We ran PBEsol on HSE06 geometries on a complex of Zr on the Y site and Si on the Y site (Zr$_{\mathrm{Y}}$–Si$_{\mathrm{Y}}$) in cubic yttrium oxide (Ia$\bar{3}$, cubic) (charge +1, spin 1/2, on the Y site with 6 O at a mean 2.28 Å and the Y site with 6 O at a mean 2.28 Å, about C1 symmetry, nucleus: Y with 6 O at 2.21 to 2.66 Å, 3.98 Å from the atom with the most spin) (remark: hardly checked against measurements for such a metal; this charge is never the stable one; the isotropic part lacks core polarization) and found that its isotropic ⁸⁹Y hyperfine coupling a is -38.9 MHz and its axial ⁸⁹Y hyperfine coupling b (A∥ = a + 2b) is -3.06 MHz.